Calculated properties

LiZnInS2 [R3m] | r2SCAN | ε_s 18.9
Pt₂Ga₃ [P3̄m1] | rev-vdW-DF2 | computed E_g 0.00 eV